With GGA-PBEsol, we obtain for CaFe4O8 (R-3m, rhombohedral) a magnetization M of 0.46 Bohr magnetons per atom.

With GGA-PBE, we obtain for MnCoNi2 (Pmmm, orthorhombic) (-4.5% [001] uniaxial strain) a magnetization M of 0.00 Bohr magnetons per atom.